C5H3IN2O2 (P1), at 4 GPa by r2SCAN+D3(BJ)-ATM+SOC => hole effective mass (harmonic mean over directions) 1.102 mₑ
CH4N2O (P21212) by TASK => hole effective mass (harmonic mean over directions) 3.163 mₑ
IrInS4 (P2/m) by DFT (r2SCAN) => hole effective mass (harmonic mean over directions) 0.702 mₑ, GH 40.43 GPa, polycrystalline Young's modulus (Hill) 101.9 GPa, Poisson's ratio (Hill) 0.261, aggregate compressional wave velocity VP 4.494 km s⁻¹
Ca4Mg2As2BiSb (Cm), +1% uniaxial strain along [001] by DFT (LDA) => hole effective mass (harmonic mean over directions) 0.352 mₑ
α-cristobalite SiO2 by TPSS => hole effective mass (harmonic mean over directions) 1.715 mₑ
Ga2TeSe4 (I4/m), uniaxial [001] strain of +2%, laterally clamped by SCAN+rVV10 => hole effective mass (harmonic mean over directions) 1.055 mₑ, E_strained − E_unstrained 2.869 meV/atom, uniaxial stress (+ tensile, − compressive) 1.739 GPa
C10H22MgN4O16P4 (P-1), at 2 gigapascals by rVV10 => hole effective mass (harmonic mean over directions) 3.484 mₑ
GaPb2AgS4 (Pmn21) by DFT (PBEsol) => hole effective mass (harmonic mean over directions) 0.749 mₑ
Pt3NiO8 (P-3m1), (0001) in-plane biaxial strain of +2.25% by LDA+U => hole effective mass (harmonic mean over directions) 2.484 mₑ, E_strained − E_unstrained 14.87 meV/atom, mean in-plane stress (negative in compression) 10.04 GPa
wurtzite-stannite ZnCu2GeS4 (Pmn21) by DFT (PBEsol) => hole effective mass (harmonic mean over directions) 0.342 mₑ
Zn3HgS4 (P3m1), +2% (0001) biaxial strain, out-of-plane dimension fixed by GLLB-SC => hole effective mass (harmonic mean over directions) 0.501 mₑ
GaAgGeSe4 (I-4) by DFT (PBEsol) => hole effective mass (harmonic mean over directions) 0.243 mₑ, GH 19.88 GPa, polycrystalline Young's modulus (Hill) 50.43 GPa, stiffness matrix element C11 51.23 GPa, stiffness matrix element C12 23.31 GPa
C10H24Cu2N4O8 (P-1), at 0.5 GPa by SCAN+rVV10 (remark: not the ground state; doubtful) => hole effective mass (harmonic mean over directions) 3.075 mₑ
Zn2Cd5STe6 (Cm) by DFT (PBEsol) => hole effective mass (harmonic mean over directions) 0.154 mₑ
C2H6Cl5SeTa (Cmc21), (001) in-plane biaxial strain of +2% by r2SCAN+D3(BJ) => hole effective mass (harmonic mean over directions) 4.710 mₑ, E_strained − E_unstrained 0.763 meV/atom, mean in-plane stress (negative in compression) 0.321 GPa
Zn5MgTe6 (P3m1) by GLLB-SC => hole effective mass (harmonic mean over directions) 0.290 mₑ